{"compound": "Al1 Ga1 Hf2", "space_group": "#123", "method": "DFT (r2SCAN)", "vF (rms) [10⁵ m/s]": 6.23, "a-axis plasma frequency [eV]": 6.06, "b-axis plasma energy ħω_p [eV]": 6.06, "c-axis plasma frequency [eV]": 5.13}
{"compound": "MnFeCo2", "space_group": "P4/nmm", "method": "DFT (r2SCAN)", "vF (rms) [10⁵ m/s]": 4.33, "a-axis plasma frequency [eV]": 4.52, "b-axis plasma energy ħω_p [eV]": 4.52, "c-axis plasma frequency [eV]": 0.49}